Ge(100)-(2×1):H,SH with one of each on every dimer and all SH along the same edge of the row, surface Ge atom (bonded to 4 Ge; 3.4 Å below the surface's top heavy atom; one of 8 alike)
functional: PBEsol ΔSCF on r²SCAN+rVV10 geometries
remark: its lab check passed, but had no case like this; a 3p hole stands in for the 3d one
Ge 3d5/2 ionization potential (IP, relative to vacuum, aligned to one experimental line): 34.16 eV
ΔBE(Ge 3d5/2) vs. the substrate peak: -0.03 eV